Calculated properties

Q: What does HSE06 give for AgNH3Br (space group P21/m, no. 11)?
A: The high-frequency dielectric constant is 3.45, the optical index n is 1.86, the Δn is 0.069, the sub-gap reflectivity R is 0.090 and the electronic part of the polarisability (αel) is 8.60 Å³ per formula unit.

Q: What does HSE06 give for HfCu4Se4 (space group I-42m, no. 121)?
A: The high-frequency dielectric constant is 7.06, the optical index n is 2.66, the Δn is 0.005, the sub-gap reflectivity R is 0.205 and the electronic part of the polarisability (αel) is 29.7 Å³ per formula unit.

Q: What does r²SCAN give for AuLiF6 (space group R-3, no. 148)?
A: The high-frequency dielectric constant is 2.77, the ionic contribution to the dielectric constant is 2.48, the optical index n is 1.66, the Δn is 0.019, the sub-gap reflectivity R is 0.062 and the electronic part of the polarisability (αel) is 8.58 Å³ per formula unit.

Task: estimate the r²SCAN result for CuInHfS3 (space group Cmcm).
Answer: high-frequency dielectric constant 10.2, ionic contribution to the dielectric constant 51.7, optical index n 3.19, Δn 0.246, sub-gap reflectivity R 0.273 and electronic part of the polarisability (αel) 22.6 Å³ per formula unit

Q: What does HSE06 give for CdBiS2Br (space group C2/m, no. 12)?
A: The high-frequency dielectric constant is 7.08, the optical index n is 2.66, the Δn is 0.419, the sub-gap reflectivity R is 0.206 and the electronic part of the polarisability (αel) is 20.3 Å³ per formula unit.

Q: What does r2SCAN and r2SCAN+rVV10 give for BiAgBa2 (space group Fm-3m, no. 225)?
A: The high-frequency dielectric constant is 25.7, the ionic contribution to the dielectric constant is 12.5, the optical index n is 5.07, the Δn is 0.000, the sub-gap reflectivity R is 0.449 and the electronic part of the polarisability (αel) is 30.9 Å³ per formula unit.

Q: What does HSE06 give for Ni2In-type CaF2 (space group P63/mmc, no. 194)?
A: The high-frequency dielectric constant is 2.32, the optical index n is 1.52, the Δn is 0.051, the sub-gap reflectivity R is 0.043 and the electronic part of the polarisability (αel) is 2.63 Å³ per formula unit.
As measured, CaF2 (Fm-3m) has an electronic permittivity of 2.04 and a size of the birefringence of 0.0025 (evaporated film, from columnar microstructure, optic axis normal to film). As measured, CaF2 (phase not stated) has a refractive index of 1.434 (polycrystal, at 587.6 nm, hot-pressed, Irtran 3).

Q: What does HSE06 give for K2TiSi6O15 (space group P-1)?
A: The high-frequency dielectric constant is 2.61, the optical index n is 1.61, the Δn is 0.040, the sub-gap reflectivity R is 0.055 and the electronic part of the polarisability (αel) is 26.6 Å³ per formula unit.
Experiment gives K2TiSi6O15 (P-1) a refractive index of 1.69 (davanite, at 589 nm, greatest principal value).